1. Ba2Pd6InSn in C2/m: DFT (r2SCAN) ΔEf -0.6 eV/atom
2. C4H4ON2S in P-1: r2SCAN+rVV10 ΔEf -0.2 eV/atom